Q: What does CHGNet 0.3.0 (machine-learned potential) give for trigonal Hf2TiO6 (P-3m1)?
A: The atomic volume is 10 A^3/atom.